Calculated properties

PBEsol ΔSCF on r2SCAN+rVV10 geometries gives a surface Zn atom (bonded to 3 O, and to O of the adsorbate; 1.6 Å below the adsorbate-free surface's top heavy atom) beside reacted hexafluoroacetylacetone (enol) (split into C5HF6O2 (on In and Zn) and H (on O)) on pristine surface of amorphous InGaZnO4 (adsorption density 0.86 nm⁻²) (remark: its lab check passed, but had no case like this; one small patch, and a learned potential made the glass; its calibration, in a metal, may not carry over; other products may be lower) a core-level Zn 2p3/2 binding energy (from the vacuum level of the adsorbate-free surface, calibrated to one measured line) of 1027.36 eV.